Simulation summary

| crystal | space group | system | functional | result |
|---|---|---|---|---|
| (0001) Zr8O2N surface | #164 | - | RPBE | adsorption energy of H by RPBE -0.98 eV |
| CsLi2TlTiO4 | #55 | - | r2SCAN+rVV10 | volume 15.2 Å³ per atom |
| C5H6O2N2 | #72 | - | r2SCAN+rVV10 | density 1.63 g/cm³; energy above competing phases 155 meV/atom; cohesive energy 4.90 eV/atom |
| (001) Co4GeB surface | #62 | - | DFT-r2SCAN | adsorption energy of H by r2SCAN -0.64 eV; adsorption energy of Cl by r2SCAN -1.51 eV; adsorption energy of H less that of Cl by r2SCAN 0.87 eV |
| ordered Rb0.5Li0.5Sn | #15 | - | r2SCAN+rVV10 | magnetic moment 0.00 μB per atom |
| HfTaN3 | #161 | - | DFT-r2SCAN | density 11.09 g/cm³; energy above competing phases 39 meV/atom; cohesive energy 7.25 eV/atom |
| BiSc3O6 | #206 | - | DFT-HSE06 | theoretical least direct gap 3.09 eV; theoretical band gap with spin-orbit coupling 2.88 eV |
| Pd15CuBeBi7 | #1 | compare: mixture | DFT (LDA) | theoretical band gap in LDA 0.00 eV |
| Zr3Co39Ga38 | P4 | - | DFT-r2SCAN | formation energy -0.19 eV per atom |
| Cs2CuGaP2 | #84 | - | DD-r2SCANH with spin-orbit coupling | excess of the least direct gap over the band gap by DD-r2SCANH 0.00 eV |
| Os4ZnAl6Si | #1 | - | DFT-r2SCAN | volume 13.6 Å³ per atom |
| Fe8Co16Sn7Si | #225 | - | DFT-r2SCAN | largest atomic moment 3.21 μB; magnetisation 1.35 T; size of the spin polarisation at Fermi level 100 %; lead of parallel spins over the best other order 109 meV per magnetic atom |
| Y5Ru3 | P4/mmm | - | DFT-r2SCAN | bulk modulus 66 GPa |
| Zr14N19 | #63 | - | DFT-r2SCAN | volume 12.2 Å³ per atom |
| Ir2TlAs2 | #139 | - | DFT-PBEsol | magnetic moment 0.00 μB per atom |
| KBaZrTaO6 | #216 | - | DFT-r2SCAN | magnetic moment 0.00 μB per atom |